1. GaTe, sheet, two layers, turned 180°, Te over a hollow: PBE+D3(BJ) interlayer binding energy of the bilayer 0.312 J/m^2
2. InGaSeTe, atomically thin sheet, bilayer, one layer rotated by 180°, Te directly above In: r2SCAN+D3(BJ) interlayer binding energy of the bilayer 0.243 J/m^2